{"formula": "LuNi4Cu3O12", "sg": "Im-3, #204", "xc": "GAM", "remark": "doubtful: it includes the strain energy of another functional's geometry", "formation energy from the elements [eV/atom]": -0.58}
{"formula": "PbSnHg2Se4", "sg": "R3m, #160", "xc": "PET-OMat-S (machine-learned potential)", "formation energy from the elements [eV/atom]": -0.27}